Simulation summary

At the r2SCAN level, Sc2Co3PtAg2 (Fmmm) shows a mean distance from Co to its 12 nearest neighbours of 2.774 Å. According to r2SCAN, the Ta-Al-Co compound Ta2AlCo5 (C222, No. 21) has a mean distance from Co to its 12 nearest neighbours of 2.619 Å. At the PBEsol level, the Zr-Ir-Fe-Co compound Zr3Ir6Fe2Co (C2/m, No. 12) shows a mean distance from Co to its 12 nearest neighbours of 2.736 Å and a mean distance from Fe to its 12 nearest neighbours of 2.745 Å. According to r2SCAN, Nb2Co3Rh3 (Fmmm) has a mean distance from Co to its 12 nearest neighbours of 2.651 Å.